1. aminated monoclinic HfO2(001), with 3.8 bridging NH2 and 3.8 bridging OH per nm², band of the antisymmetric Hf-O stretch of OH bonded to two Hf (mixed with the skeletal bend at Hf bonded to N and six O; 4 modes per cell), cell covering 1.1 square nanometres: DFT (PBEsol) (remark: such values missed their lab check in r2SCAN+rVV10; less sure, as it couples to atoms that were held) harmonic wavenumber (intensity-weighted mean) 506 cm-1